DFT results

## WTiO<sub>4</sub> (space group Cmmm)
r2SCAN+rVV10 results
shear modulus: 120 GPa
Young's modulus: 312 GPa

## V<sub>2</sub>CrFe<sub>2</sub>LiO<sub>8</sub> (space group C222<sub>1</sub>)
r2SCAN+U results
shear modulus: 68 GPa
Young's modulus: 181 GPa

## Ti<sub>8</sub>Sc<sub>6</sub>ZnMgN<sub>16</sub> (space group P222)
DFT (r2SCAN) results
shear modulus: 180 GPa
Young's modulus: 434 GPa

## ZnAlAsSe (space group R3m)
r2SCAN+rVV10 results
shear modulus: 37 GPa
Young's modulus: 95 GPa

## NbTiS<sub>3</sub> (space group R-3)
DFT (r2SCAN) results
shear modulus: 52 GPa
Young's modulus: 130 GPa

## NbCu2 (space group P6/mmm), no spin
DFT (r2SCAN) results
shear modulus: 89.2 GPa
Young's modulus: 230 GPa

## scandium nickel borocarbide (space group P4/mmm)
DFT (r2SCAN) results
shear modulus: 75 GPa
Young's modulus: 202 GPa

## GaGe<sub>8</sub>As (space group R3m)
DFT (r2SCAN) results
shear modulus: 53 GPa
Young's modulus: 127 GPa

## GaAl2Si2As3 (space group R3m)
r2SCAN+rVV10 results
shear modulus: 50 GPa
Young's modulus: 124 GPa

## PbTc<sub>4</sub>Mo<sub>3</sub>Zr<sub>2</sub> (space group P4/mmm)
DFT-PBEsol results
shear modulus: 68 GPa
Young's modulus: 182 GPa

## Bi<sub>6</sub>PoTe<sub>2</sub> (space group P-3m1)
r2SCAN+D4 results
shear modulus: 18 GPa
Young's modulus: 46 GPa

## Ta<sub>4</sub>CoMg<sub>6</sub>LiO<sub>18</sub> (space group P3)
r2SCAN+rVV10 results
shear modulus: 87 GPa
Young's modulus: 224 GPa

## AlBeCaSiSb (space group P3m1)
DFT (r2SCAN) results
shear modulus: 34 GPa
Young's modulus: 87 GPa

## TlK<sub>2</sub>SbTe<sub>3</sub> (space group P2<sub>1</sub>3)
DFT-PBEsol results
shear modulus: 7 GPa
Young's modulus: 18 GPa

## In<sub>2</sub>Cu<sub>2</sub>Pd<sub>5</sub> (space group Cmcm)
DFT (r2SCAN) results
shear modulus: 51 GPa
Young's modulus: 138 GPa

## AlLu<sub>3</sub>SrSiO<sub>9</sub> (space group P2<sub>1</sub>/c)
DFT (r2SCAN) results
shear modulus: 72 GPa
Young's modulus: 184 GPa

## dilanthanum tritelluride (space group Pnma)
r2SCAN+rVV10 results
shear modulus: 27 GPa
Young's modulus: 68 GPa

## CuPSe (space group Pnma)
DFT (r2SCAN) results
shear modulus: 28 GPa
Young's modulus: 75 GPa

## Sc<sub>2</sub>CdO<sub>4</sub> (space group Pnma)
DFT (r2SCAN) results
shear modulus: 63 GPa
Young's modulus: 167 GPa

## Bi<sub>4</sub>Cd<sub>2</sub>Mg<sub>2</sub>Li<sub>3</sub>Na (space group P-42m)
r2SCAN+rVV10 results
shear modulus: 22 GPa
Young's modulus: 54 GPa

## Sn<sub>17</sub>Hg<sub>2</sub> (space group Fd-3m)
r2SCAN+rVV10 results
shear modulus: 23 GPa
Young's modulus: 58 GPa

## Ta3Os (space group P4/mmm)
DFT (r2SCAN) results
shear modulus: 114 GPa
Young's modulus: 298 GPa

## NiBeSi (space group Pnma)
DFT-PBEsol results
shear modulus: 86 GPa
Young's modulus: 223 GPa

## Co<sub>4</sub>TiSc<sub>3</sub> (space group Im-3m)
DFT (r2SCAN) results
shear modulus: 73 GPa
Young's modulus: 180 GPa

## Ag<sub>8</sub>Ba (space group Cmcm)
DFT-PBEsol results
shear modulus: 22 GPa
Young's modulus: 61 GPa

## Al<sub>3</sub>GaAs<sub>4</sub> (space group R3m)
DFT (r2SCAN) results
shear modulus: 46 GPa
Young's modulus: 114 GPa

## Sr6ScGa(BO3)6 (space group R-3)
DFT (r2SCAN) results
shear modulus: 53 GPa
Young's modulus: 134 GPa

## CoO2 (space group C2/m)
r2SCAN+U results
shear modulus: 50 GPa
Young's modulus: 133 GPa

## Sn<sub>3</sub>Ge (space group P-4m2)
r2SCAN+rVV10 results
shear modulus: 29 GPa
Young's modulus: 72 GPa

## LiMgMn2GeAs (space group Pmm2)
DFT (r2SCAN) results
shear modulus: 41 GPa
Young's modulus: 99 GPa

## thallic bromide (space group Cccm)
DFT (r2SCAN) results
shear modulus: 5 GPa
Young's modulus: 12 GPa

## LiY3MgAs4 (space group P2/m)
r2SCAN+rVV10 results
shear modulus: 53 GPa
Young's modulus: 128 GPa